Within HISS, the (001) surface of NiTi2O5 (space group Cmcm) (9.8 Å film) is found to have a computed band gap of 4.43 eV.
Ru2CoAl3 (space group P-3m1, trigonal) was studied in MACE-MPA-0 (machine-learned potential), where its volume equals 13.0 Å³/atom.